Calculations on the (100) surface of ordered Ge0.5Si0.5O2 (P-421m, tetragonal) (4.4 Å film) with DFT (LDA) yield a calculated direct gap Eg,dir of 3.708 eV. With HSE06@PBE, we obtain for the (100) surface of LaBiOSe2 (P4/nmm, tetragonal) (8.2 Å film) a calculated direct gap Eg,dir of 1.519 eV.